DFT results

C14 Os2Y in P6_3/mmc (ε_biax = +1.2% in the (0001) plane) was studied in GGA-PBEsol, where its volume equals 18 Å³ per atom.
TiZrK2O6 in Cm (uniaxial strain ∥ [100]: +1.6%) was studied in GGA-PBEsol, where its volume equals 13 Å³ per atom.
Within HSE, Pt2AgAuGa4 in Pm is found to have a volume of 17 Å³ per atom.
Ag3PSe4 in Pmn2_1 (ε_biax = +1.6% in the (100) plane) was studied in GGA-PBEsol, where its volume equals 24 Å³ per atom.
Within AM05, Ba4SrCdN2Bi2 in Cmmm is found to have a volume of 30 Å³ per atom.
V4NO in I4_1md was studied in vdW-DF2, where its volume equals 11 Å³ per atom.
Within SevenNet-0 (machine-learned potential), Co4NbSc3 in P4/mmm is found to have a volume of 15 Å³ per atom.
Within GGA-PBEsol, Ag3AuZn in Cm (Cm site ordering, fraction of unlike pairs = 56%) is found to have a volume of 16 Å³ per atom.